Simulation summary

| formula | case | theory | remark | energy of the segregated solute minus that of the solute at an interstitial site in bulk MoSi2 [eV] |
|---|---|---|---|---|
| interstitial F at the coincidence interface of tetragonal MoSi2(110) with two sheets of graphene | most stable interstitial site, one solute atom per 0.71 nm², matched at 4:13 surface cells, rotated by 13.9°, graphene strained by 2.1% and 1.8% | r2SCAN+rVV10 | not checked against measurements; an idealized interface, with no sites tried inside the graphene | -5.51 |